Calculated properties

crystal  symmetry  system  functional  computed E_gap [eV]
PtPd3P  C2/m  -  HSE06  0.00
C6H11F6N2P  P21/c  under 2 GPa  HSE06+D3(BJ)  6.13